CaMgSnS4 in P2/m
functional: DFT-HSE06
theoretical least direct gap: 2.30 eV

Y2Mg3ONSe3Br in P2_1/m
functional: DFT-HSE06
theoretical least direct gap: 2.55 eV

Si9O4N7 in P2_1
functional: DFT-HSE06
theoretical least direct gap: 3.04 eV

BaSnGe3O9 in P-6c2
functional: DFT-HSE06
theoretical least direct gap: 4.95 eV
theoretical band gap with spin-orbit coupling: 4.83 eV

CsLaF4 in Pnma
functional: DFT-HSE06
theoretical least direct gap: 8.99 eV

Mg4W3O12(O2) in C2/c
functional: r2SCAN+U
theoretical least direct gap: 1.85 eV

La7SnTa7MoO32 in P1
functional: r2SCANh
theoretical least direct gap: 1.93 eV
theoretical band gap with spin-orbit coupling: 1.87 eV
density: 7.47 g/cm³
energy above competing phases: 47 meV/atom

In2W3O12 (indium tungstate) in Pbcn
functional: DFT-HSE06
theoretical least direct gap: 6.25 eV
density: 4.98 g/cm³
energy above competing phases: -36 meV/atom